DFT results

We ran r²SCAN on a Ga atom (bonded to 4 O; to 5 O without the defect; 2.22 Å from the defect) at an O vacancy holding one H (charge +1; as H on metal; the missing O was bonded to 3 Ga; nearest metals Ga at 2.0 Å, Ga at 2.2 Å, Ga at 2.7 Å, Ga at 3.0 Å and Ga at 3.3 Å) in amorphous In-Ga oxide (In:Ga = 1:5) (remark: such values missed their lab check; a learned potential made the glass; includes a lasting rearrangement of the glass) and found that its ⁷¹Ga quadrupolar coupling constant C_Q is -25.1 MHz and its asymmetry parameter η of the electric field gradient tensor is 0.13. We ran HSE06 on r²SCAN geometries on a Ga atom (bonded to 5 O; 2.29 Å from the defect) at an O vacancy holding one H (charge +1; as H on metal; the missing O was bonded to 2 Ga and 2 Zn; nearest metals Zn at 1.6 Å, Zn at 2.2 Å, Ga at 2.3 Å, Ga at 2.6 Å and Ga at 3.5 Å) in a-InGaZnO₄ model prepared by cooling at 3 K/ps (remark: such values missed their lab check; a learned potential made the glass) and found that its ⁷¹Ga quadrupolar coupling constant C_Q is -15.1 MHz. When a Ga atom (bonded to 4 O at 1.83 to 1.89 Å) (the higher in coupling of 2 such) in amorphous In-Ga oxide (In:Ga = 1:2) (defect-free, quenched sample 1) is calculated with HSE06 on r²SCAN geometries (remark: such values missed their lab check; a learned potential made the glass), the ⁷¹Ga quadrupolar coupling constant C_Q is 22.1 MHz. We ran LAK on r²SCAN geometries on a Ga atom (bonded to 5 O; 2.49 Å from the defect) at interstitial H (charge +1; as a hydroxyl; nearest metals Ga at 2.3 Å, Ga at 2.4 Å, Ga at 2.5 Å, Ga at 2.7 Å and Ga at 3.1 Å) in amorphous Ga₂O₃ (remark: such values missed their lab check; a learned potential made the glass) and found that its ⁷¹Ga quadrupolar coupling constant C_Q is 22.2 MHz. When a Ga atom (bonded to 4 O; 3.41 Å from the defect) at an O vacancy holding one H (charge +1; as H on metal; the missing O was bonded to 3 In and 1 Ga; nearest metals Ga at 1.9 Å, In at 2.2 Å, In at 2.4 Å, In at 2.5 Å and Ga at 3.4 Å) in amorphous In-Ga-Zn oxide (In:Ga:Zn = 2:1:2) is calculated with LAK on r²SCAN geometries (remark: such values missed their lab check; a learned potential made the glass), the ⁷¹Ga quadrupolar coupling constant C_Q is -22.1 MHz. We ran HSE06 on r²SCAN geometries on a Ga atom (bonded to 4 O; 3.14 Å from the defect) at an O vacancy holding two H (charge +2; as one H on metal and a hydroxyl; the missing O was bonded to 1 In and 3 Zn; nearest metals Zn at 1.9 Å, Zn at 2.0 Å, Zn at 2.4 Å, In at 2.6 Å and Ga at 3.1 Å) in amorphous In-Ga-Zn-O (In:Ga:Zn = 1:1:4) (remark: such values missed their lab check; a learned potential made the glass) and found that its ⁷¹Ga quadrupolar coupling constant C_Q is 10.7 MHz. When a Ga atom (bonded to 4 O; 3.88 Å from the defect) at interstitial H (charge +1; as a hydroxyl; nearest metals Ga at 2.5 Å, Ga at 2.5 Å, In at 2.6 Å, Ga at 2.9 Å and Ga at 3.3 Å) in amorphous In-Ga-Zn oxide (In:Ga:Zn = 1:2:1) is calculated with r²SCAN (remark: such values missed their lab check; a learned potential made the glass), the ⁷¹Ga quadrupolar coupling constant C_Q is -14.6 MHz and the asymmetry parameter η of the electric field gradient tensor is 0.51. When a Ga atom (bonded to 4 O; 3.88 Å from the defect) at interstitial H (charge +1; as a hydroxyl; nearest metals Ga at 2.5 Å, Zn at 2.7 Å, In at 2.8 Å, Ga at 3.4 Å and Ga at 3.4 Å) in amorphous In-Ga-Zn oxide (In:Ga:Zn = 1:3:2) is calculated with LAK on r²SCAN geometries (remark: such values missed their lab check; a learned potential made the glass), the ⁷¹Ga quadrupolar coupling constant C_Q is 15.0 MHz. We ran r²SCAN on a Ga atom (bonded to 5 O at 1.86 to 2.06 Å) in amorphous oxide of Ga and Zn in the atomic ratio 5:1 (melt-quench model no. 2, without defects) (remark: such values missed their lab check; a learned potential made the glass) and found that its ⁷¹Ga quadrupolar coupling constant C_Q is -17.2 MHz and its asymmetry parameter η of the electric field gradient tensor is 0.51. When a Ga atom (bonded to 5 O; 3.41 Å from the defect) at interstitial H (charge -1; as H on metal; nearest metals In at 1.7 Å, In at 2.1 Å, Zn at 2.5 Å, In at 3.2 Å and In at 3.4 Å) in amorphous In-Ga-Zn oxide (In:Ga:Zn = 2:1:1) is calculated with r²SCAN (remark: such values missed their lab check; a learned potential made the glass; usually not the lowest form at this charge; includes a lasting rearrangement of the glass), the ⁷¹Ga quadrupolar coupling constant C_Q is -13.9 MHz and the asymmetry parameter η of the electric field gradient tensor is 0.32. We ran r²SCAN on a Ga atom (bonded to 4 O; 2.80 Å from the defect) at interstitial H (charge +1; as a hydroxyl; nearest metals In at 2.6 Å, Ga at 2.8 Å, In at 2.8 Å, Ga at 3.0 Å and Ga at 3.0 Å) in amorphous oxide of In and Ga in the atomic ratio 1:1 (remark: such values missed their lab check; a learned potential made the glass) and found that its ⁷¹Ga quadrupolar coupling constant C_Q is 22.0 MHz and its asymmetry parameter η of the electric field gradient tensor is 0.34.